Relaxed structures from a DFT study of Mo2C (Pbcn); ζ-Fe2N-type structure, axes a < c < b, in tension along [001]

They can include metastable forms, forms that only their symmetry keeps from distorting, and reference structures, such as a clean host or a free molecule. Many lattices were held, and may come from another functional.

The crystal (Mo2C), relaxed in r2SCAN with its tensile strain held at 1% and its other strains free:
{"group": "Pbcn", "cell": {"a": 4.705, "b": 6.042, "c": 5.263}, "sites": [["C", "4c", 0, 0.1222, 0.75], ["Mo", "8d", 0.245, 0.3783, 0.5789]]}

The crystal (Mo2C), relaxed in r2SCAN with its tensile strain held at 2.5% and its other strains free:
{"group": "Pbcn", "cell": {"a": 4.679, "b": 6.026, "c": 5.342}, "sites": [["C", "4c", 0, 0.378, 0.25], ["Mo", "8d", 0.2448, 0.1215, 0.4218]]}

The crystal (Mo2C), relaxed in r2SCAN with its tensile strain held at 5% and its other strains free:
{"group": "Pbcn", "cell": {"a": 4.64, "b": 5.999, "c": 5.472}, "sites": [["C", "4c", 0, 0.3783, 0.25], ["Mo", "8d", 0.2442, 0.1209, 0.0773]]}

The crystal (Mo2C), relaxed in r2SCAN with its tensile strain held at 7.5% and its other strains free:
{"group": "Pbcn", "cell": {"a": 4.606, "b": 5.969, "c": 5.602}, "sites": [["C", "4c", 0, 0.3782, 0.75], ["Mo", "8d", 0.2434, 0.1202, 0.5769]]}

The crystal (Mo2C), relaxed in r2SCAN with its tensile strain held at 10% and its other strains free:
{"group": "Pbcn", "cell": {"a": 4.576, "b": 5.933, "c": 5.732}, "sites": [["C", "4c", 0, 0.122, 0.75], ["Mo", "8d", 0.2421, 0.3809, 0.9233]]}

The crystal (Mo2C), relaxed in r2SCAN with its tensile strain held at 12.5% and its other strains free:
{"group": "Pbcn", "cell": {"a": 4.546, "b": 5.898, "c": 5.863}, "sites": [["C", "4c", 0, 0.1225, 0.75], ["Mo", "8d", 0.2403, 0.3828, 0.9232]]}

The crystal (Mo2C), relaxed in r2SCAN with its tensile strain held at 15% and its other strains free:
{"group": "Pbcn", "cell": {"a": 4.52, "b": 5.857, "c": 5.993}, "sites": [["C", "4c", 0, 0.1235, 0.75], ["Mo", "8d", 0.2377, 0.3855, 0.9232]]}

The crystal (Mo2C), relaxed in r2SCAN with its tensile strain held at 17.5% and its other strains free:
{"group": "Pbcn", "cell": {"a": 4.493, "b": 5.823, "c": 6.123}, "sites": [["C", "4c", 0, 0.1255, 0.75], ["Mo", "8d", 0.2349, 0.3895, 0.5772]]}

The crystal (Mo2C), relaxed in r2SCAN with its tensile strain held at 25% and its other strains free:
{"group": "Pbcn", "cell": {"a": 4.365, "b": 5.765, "c": 6.514}, "sites": [["C", "4c", 0, 0.371, 0.25], ["Mo", "8d", 0.2329, 0.1093, 0.0764]]}

The crystal (Mo2C), relaxed in r2SCAN with its tensile strain held at 27.5% and its other strains free:
{"group": "Pbcn", "cell": {"a": 4.313, "b": 5.751, "c": 6.644}, "sites": [["C", "4c", 0, 0.1304, 0.75], ["Mo", "8d", 0.2316, 0.3911, 0.5764]]}

The crystal (Mo2C), relaxed in r2SCAN with its tensile strain held at 22.5% and its other strains free:
{"group": "Pbcn", "cell": {"a": 4.409, "b": 5.782, "c": 6.384}, "sites": [["C", "4c", 0, 0.3722, 0.25], ["Mo", "8d", 0.2337, 0.11, 0.0766]]}

The crystal (Mo2C), relaxed in r2SCAN with its tensile strain held at 20% and its other strains free:
{"group": "Pbcn", "cell": {"a": 4.451, "b": 5.803, "c": 6.254}, "sites": [["C", "4c", 0, 0.1269, 0.25], ["Mo", "8d", 0.2347, 0.3895, 0.0767]]}

The crystal (Mo2C), relaxed in PBEsol with its tensile strain held at 1% and its other strains free:
{"group": "Pbcn", "cell": {"a": 4.688, "b": 5.999, "c": 5.23}, "sites": [["C", "4c", 0, 0.1228, 0.75], ["Mo", "8d", 0.2455, 0.3779, 0.9209]]}

The crystal (Mo2C), relaxed in PBEsol with its tensile strain held at 2.5% and its other strains free:
{"group": "Pbcn", "cell": {"a": 4.662, "b": 5.983, "c": 5.308}, "sites": [["C", "4c", 0, 0.3774, 0.75], ["Mo", "8d", 0.2454, 0.1219, 0.5782]]}

The crystal (Mo2C), relaxed in PBEsol with its tensile strain held at 5% and its other strains free:
{"group": "Pbcn", "cell": {"a": 4.624, "b": 5.957, "c": 5.437}, "sites": [["C", "4c", 0, 0.3776, 0.25], ["Mo", "8d", 0.2452, 0.1215, 0.0772]]}

The crystal (Mo2C), relaxed in PBEsol with its tensile strain held at 7.5% and its other strains free:
{"group": "Pbcn", "cell": {"a": 4.586, "b": 5.931, "c": 5.567}, "sites": [["C", "4c", 0, 0.3776, 0.25], ["Mo", "8d", 0.2448, 0.1211, 0.0765]]}

The crystal (Mo2C), relaxed in PBEsol with its tensile strain held at 10% and its other strains free:
{"group": "Pbcn", "cell": {"a": 4.553, "b": 5.899, "c": 5.696}, "sites": [["C", "4c", 0, 0.3775, 0.25], ["Mo", "8d", 0.2442, 0.1205, 0.076]]}

The crystal (Mo2C), relaxed in PBEsol with its tensile strain held at 12.5% and its other strains free:
{"group": "Pbcn", "cell": {"a": 4.518, "b": 5.869, "c": 5.826}, "sites": [["C", "4c", 0, 0.3771, 0.25], ["Mo", "8d", 0.2432, 0.1195, 0.0759]]}

The crystal (Mo2C), relaxed in PBEsol with its tensile strain held at 15% and its other strains free:
{"group": "Pbcn", "cell": {"a": 4.486, "b": 5.833, "c": 5.955}, "sites": [["C", "4c", 0, 0.3765, 0.25], ["Mo", "8d", 0.2418, 0.1182, 0.0756]]}

The crystal (Mo2C), relaxed in PBEsol with its tensile strain held at 17.5% and its other strains free:
{"group": "Pbcn", "cell": {"a": 4.45, "b": 5.804, "c": 6.085}, "sites": [["C", "4c", 0, 0.3756, 0.75], ["Mo", "8d", 0.2403, 0.1163, 0.5756]]}

The crystal (Mo2C), relaxed in PBEsol with its tensile strain held at 20% and its other strains free:
{"group": "Pbcn", "cell": {"a": 4.412, "b": 5.78, "c": 6.214}, "sites": [["C", "4c", 0, 0.1255, 0.75], ["Mo", "8d", 0.239, 0.3851, 0.9248]]}

The crystal (Mo2C), relaxed in PBEsol with its tensile strain held at 25% and its other strains free:
{"group": "Pbcn", "cell": {"a": 4.323, "b": 5.742, "c": 6.473}, "sites": [["C", "4c", 0, 0.3729, 0.25], ["Mo", "8d", 0.2373, 0.1145, 0.075]]}

The crystal (Mo2C), relaxed in PBEsol with its tensile strain held at 27.5% and its other strains free:
{"group": "Pbcn", "cell": {"a": 4.271, "b": 5.736, "c": 6.603}, "sites": [["C", "4c", 0, 0.1281, 0.75], ["Mo", "8d", 0.2344, 0.3864, 0.9242]]}

The crystal (Mo2C), relaxed in PBEsol with its tensile strain held at 22.5% and its other strains free:
{"group": "Pbcn", "cell": {"a": 4.369, "b": 5.758, "c": 6.344}, "sites": [["C", "4c", 0, 0.3739, 0.25], ["Mo", "8d", 0.2385, 0.1151, 0.0749]]}

The crystal (Mo2C), relaxed in RPBE with its tensile strain held at 1% and its other strains free:
{"group": "Pbcn", "cell": {"a": 4.746, "b": 6.076, "c": 5.298}, "sites": [["C", "4c", 0, 0.3769, 0.25], ["Mo", "8d", 0.2463, 0.1221, 0.0791]]}

The crystal (Mo2C), relaxed in RPBE with its tensile strain held at 2.5% and its other strains free:
{"group": "Pbcn", "cell": {"a": 4.72, "b": 6.06, "c": 5.376}, "sites": [["C", "4c", 0, 0.3772, 0.25], ["Mo", "8d", 0.2462, 0.1219, 0.0783]]}

The crystal (Mo2C), relaxed in RPBE with its tensile strain held at 5% and its other strains free:
{"group": "Pbcn", "cell": {"a": 4.681, "b": 6.032, "c": 5.507}, "sites": [["C", "4c", 0, 0.1226, 0.75], ["Mo", "8d", 0.2458, 0.3785, 0.9226]]}

The crystal (Mo2C), relaxed in RPBE with its tensile strain held at 7.5% and its other strains free:
{"group": "Pbcn", "cell": {"a": 4.645, "b": 6.003, "c": 5.639}, "sites": [["C", "4c", 0, 0.3774, 0.25], ["Mo", "8d", 0.2451, 0.1208, 0.0769]]}

The crystal (Mo2C), relaxed in RPBE with its tensile strain held at 10% and its other strains free:
{"group": "Pbcn", "cell": {"a": 4.613, "b": 5.971, "c": 5.77}, "sites": [["C", "4c", 0, 0.3773, 0.25], ["Mo", "8d", 0.244, 0.1199, 0.0767]]}

The crystal (Mo2C), relaxed in RPBE with its tensile strain held at 12.5% and its other strains free:
{"group": "Pbcn", "cell": {"a": 4.581, "b": 5.937, "c": 5.901}, "sites": [["C", "4c", 0, 0.3768, 0.25], ["Mo", "8d", 0.2423, 0.1183, 0.0768]]}

The crystal (Mo2C), relaxed in RPBE with its tensile strain held at 15% and its other strains free:
{"group": "Pbcn", "cell": {"a": 4.551, "b": 5.901, "c": 6.032}, "sites": [["C", "4c", 0, 0.3759, 0.25], ["Mo", "8d", 0.2403, 0.1162, 0.0769]]}

The crystal (Mo2C), relaxed in RPBE with its tensile strain held at 17.5% and its other strains free:
{"group": "Pbcn", "cell": {"a": 4.521, "b": 5.868, "c": 6.163}, "sites": [["C", "4c", 0, 0.3746, 0.75], ["Mo", "8d", 0.2381, 0.1135, 0.5771]]}

The crystal (Mo2C), relaxed in RPBE with its tensile strain held at 20% and its other strains free:
{"group": "Pbcn", "cell": {"a": 4.48, "b": 5.847, "c": 6.294}, "sites": [["C", "4c", 0, 0.3735, 0.25], ["Mo", "8d", 0.2373, 0.1131, 0.077]]}

The crystal (Mo2C), relaxed in RPBE with its tensile strain held at 25% and its other strains free:
{"group": "Pbcn", "cell": {"a": 4.395, "b": 5.809, "c": 6.557}, "sites": [["C", "4c", 0, 0.1285, 0.75], ["Mo", "8d", 0.2351, 0.3882, 0.9229]]}

The crystal (Mo2C), relaxed in RPBE with its tensile strain held at 27.5% and its other strains free:
{"group": "Pbcn", "cell": {"a": 4.346, "b": 5.796, "c": 6.688}, "sites": [["C", "4c", 0, 0.3704, 0.75], ["Mo", "8d", 0.2331, 0.1114, 0.5776]]}

The crystal (Mo2C), relaxed in RPBE with its tensile strain held at 22.5% and its other strains free:
{"group": "Pbcn", "cell": {"a": 4.439, "b": 5.826, "c": 6.425}, "sites": [["C", "4c", 0, 0.3725, 0.75], ["Mo", "8d", 0.2363, 0.1124, 0.577]]}
